First-principles data

r²SCAN+U predicts that TlCeIn2Br6 (R3) has a net moment of 0.10 μB per atom.

r2SCAN meta-GGA predicts that trigonal TlMnAs₃S₆ (P31c, trigonal) has a theoretical band gap of 1.60 eV.